crystal; theory; result
wide sample 6 of the Si/amorphous Ti0.50Si0.50 interface with B in place of Si at site 5 of layer 1 (surrounded by 1 Ti and 4 Si); r2SCAN meta-GGA; "volume added by the dopant -9.98 Å³; energy left once the dopant is taken out 0.00041 eV; volume change left once the dopant is taken out, in size 0.25 Å³"
a Σ17(530) grain boundary in Cu with S for its roomy atom; r2SCAN meta-GGA; "excess volume 0.787 Å; specific resistance 0.543 fΩ m²"